Calculated properties

Within r²SCAN, CrZn4Ir4 (No. 8) is found to have an average distance from Ir to its 12 nearest neighbors of 2.697 Å and an average distance from Zn to its 12 nearest neighbors of 2.702 Å. Ti2CoIrRh2 (No. 13) was studied in PBEsol, where its average distance from Ir to its 12 nearest neighbors equals 2.661 Å and its average distance from Co to its 12 nearest neighbors equals 2.650 Å. Within r²SCAN, CrIr3Ru2 (Amm2) is found to have an average distance from Ir to its 12 nearest neighbors of 2.683 Å. Ti2MoCoIr2Si3 (No. 38) was studied in r²SCAN, where its average distance from Ir to its 12 nearest neighbors equals 2.700 Å. Within PBEsol, Fe2IrRh3Pt3 (No. 8) (remark: not the ground state) is found to have an average distance from Ir to its 12 nearest neighbors of 2.674 Å and an average distance from Rh to its 12 nearest neighbors of 2.687 Å.